{"compound": "TaW2B(110) surface", "space_group": "I4_1/amd, tetragonal", "method": "r²SCAN", "E_vac − EF [eV]": 4.8}
{"compound": "ScInMoO6", "space_group": "Pbcn, orthorhombic", "system": "gap: HSE06, wavelength: 248, period: 100, width: 30, height: 150", "method": "r²SCAN with the gap of HSE06, with independent particles", "index of refraction of the film at 248 nm": 2.75, "extinction coefficient k of the film at 248 nm": 1.48}
{"compound": "Li4IrN2", "space_group": "P6_3/mmc, hexagonal", "method": "r²SCAN", "atomic volume [Å³/atom]": 11}
{"compound": "CuFe2InSe4", "space_group": "I-42m, tetragonal", "method": "r²SCAN", "bulk modulus K [GPa]": 61}
{"compound": "Be2B2O5", "space_group": "Cmc2_1, orthorhombic", "system": "temperature: 300", "method": "Boltzmann equation in r²SCAN", "isotropic average of the lattice thermal conductivity at room temperature at the r2SCAN level [W/m·K]": 60.5, "r2SCAN BTE phonon thermal conductivity κph in the direction of poorest heat conduction at room temperature [W/m·K]": 32.91, "highest-to-lowest directional ratio of lattice thermal conductivity κl at room temperature obtained by solving the BTE with r2SCAN force constants": 3.06, "mean relative spectral width of the phonon modes at room temperature from Boltzmann transport theory at the r²SCAN level [%]": 0.50, "off-diagonal share of the lattice thermal conductivity at room temperature from r2SCAN Boltzmann transport [%]": 1.00}
{"compound": "LiCaGa2", "space_group": "Cmcm, orthorhombic", "method": "r²SCAN+rVV10", "bulk modulus K [GPa]": 41}
{"compound": "Gd3BiTi4O14", "space_group": "P2_1, monoclinic", "method": "r²SCAN+U", "atomic volume [Å³/atom]": 12}
{"compound": "CuBe3AlO5", "space_group": "P6_3mc, hexagonal", "method": "r²SCAN", "proportion of the positive part of the thermal expansion coefficient α at room temperature cancelled by phonons with Grüneisen parameter γ < 0, from the r2SCAN functional [%]": 1, "fully quasi-harmonic mean linear thermal expansivity at room temperature computed with r2SCAN [10⁻⁶/K]": 5.3}
{"compound": "Al2Ta6O11", "space_group": "P-3m1, trigonal", "method": "r²SCAN", "fully quasi-harmonic mean linear thermal expansivity at room temperature computed with r2SCAN [10⁻⁶/K]": 4.0, "proportion of the positive part of the thermal expansion coefficient α at room temperature cancelled by phonons with Grüneisen parameter γ < 0, from the r2SCAN functional [%]": 2, "κ_lat/α_linear (r2SCAN, 300 K) [MW/m]": 6.32}
{"compound": "Mg2Hf3N5", "space_group": "R-3m", "method": "r²SCAN", "magnetic moment per atom [μB/atom]": 0.0}
{"compound": "Ni3Ge", "space_group": "P6_3/mmc, hexagonal", "method": "r²SCAN", "ΔEf [eV atom⁻¹]": -0.2, "experiment": "Ni3Ge (Pm-3m): formation enthalpy = -117 kJ/mol"}
{"compound": "VCrB8", "space_group": "P2/m, monoclinic", "method": "r²SCAN+rVV10", "bulk modulus K [GPa]": 260}
{"compound": "CaNd3Te4", "space_group": "Cmmm, orthorhombic", "method": "r²SCAN, for the best-conducting or the mean polarisation", "Epl of the lowest plasmon mode (best-conducting or average polarization) [eV]": 1.89}
{"compound": "LaAsSe", "space_group": "Pnma, orthorhombic", "method": "r²SCAN+rVV10", "bulk modulus K [GPa]": 68}
{"compound": "BaLaScZrO6", "space_group": "C2/m, monoclinic", "method": "HSE06", "theoretical energy band gap [eV]": 5.2}
{"compound": "ThAu2Sn", "space_group": "Fm-3m, cubic", "method": "r²SCAN", "magnetic moment per atom [μB/atom]": 0.0}
{"compound": "Be6GeO8", "space_group": "P-42m", "method": "r²SCAN", "theoretical energy band gap [eV]": 5.6}
{"compound": "FeW2O6", "space_group": "P-1, triclinic", "method": "r²SCAN+U", "bulk modulus K [GPa]": 193}
{"compound": "CaY3O2N2", "space_group": "P3m1, trigonal", "method": "r²SCAN", "absolute reflectance anisotropy between polarizations at 633 nm [points]": 7, "mean interband contribution to Im ε between 800 and 2500 nm": 0.4, "mean absorption cross section per unit volume of a small sphere in water at wavelengths from 700 to 1350 nm [μm² per μm³]": 2.7, "mean absorption cross section per unit volume of a small sphere in water at wavelengths from 400 to 700 nm [μm² per μm³]": 4.3}
{"compound": "PdPt4S5(121) surface", "space_group": "P4_2/m, tetragonal", "method": "r²SCAN", "valence band maximum below the vacuum level [eV]": 5.6}
{"compound": "BaCo2Sb2O8", "space_group": "R-3", "method": "r²SCAN+U", "ΔEf [eV atom⁻¹]": -1.7}
{"compound": "β-AgI", "space_group": "P6_3mc, hexagonal", "method": "r²SCAN", "bulk modulus K [GPa]": 29, "experiment": "bulk modulus = 24 GPa (β)"}
{"compound": "Y2CS(11-3) surface", "space_group": "C2/m, monoclinic", "method": "r²SCAN", "E_surf [J/m2]": 0.8}
{"compound": "ZrTeSe2", "space_group": "Pm, monoclinic", "method": "r²SCAN+rVV10", "G-modulus [GPa]": 15, "Young's modulus of elasticity [GPa]": 39}